Calculated properties

We ran r2SCAN on BiInO2S (space group P4mm) and found that its electron effective mass is 0.34 m_e. We ran r2SCAN on Mg2Cd3HgSe6 (space group P3m1) and found that its electron effective mass is 0.11 m_e. When HfTi2O6 (hafnium titanium oxide) (space group Cm) is calculated with r2SCAN+rVV10 (remark: doubtful), the electron effective mass is 1.72 m_e. We ran r2SCAN on MgAl2Se4 spinel and found that its electron effective mass is 0.36 m_e. When BaBiSe3 (barium bismuth selenide) (space group C2/m) is calculated with TASK, the electron effective mass is 0.19 m_e. We ran WC on MgCd2ZnSe4 (magnesium cadmium zinc selenide) (space group R3m) and found that its electron effective mass is 0.09 m_e. When Cd3Be2S4Te (space group R3m) is calculated with HSE06, the electron effective mass is 0.22 m_e. We ran PBEsol on FrCdICl2 (space group P4/mmm) and found that its electron effective mass is 0.17 m_e. When RbSnInBr4Cl2 (space group C2) is calculated with r2SCAN, the electron effective mass is 0.98 m_e. We ran TASK on Al2Ga2AsSb3 (space group Pmm2) and found that its electron effective mass is 0.14 m_e. We ran GLLB-SC on Ba2CaTe3 (barium calcium telluride) (space group P-3m1) and found that its electron effective mass is 0.39 m_e. We ran r2SCAN on Rb3GaF6 (rubidium gallium fluoride) (space group P-1) and found that its electron effective mass is 0.50 m_e. When CaGa2Se2Te2 (space group C2) is calculated with PBEsol (remark: doubtful), the electron effective mass is 0.27 m_e. We ran PBEsol on MgCdO2 (space group I-42d) and found that its electron effective mass is 0.23 m_e. When HgZn7S7Se (space group P3m1) is calculated with PBEsol (remark: doubtful: the gap is so narrow that the bands may be inverted), the electron effective mass is 0.11 m_e. When ZrSnPtSe6 (zirconium tin platinum selenide) (space group Cm) is calculated with r2SCAN, the electron effective mass is 0.75 m_e.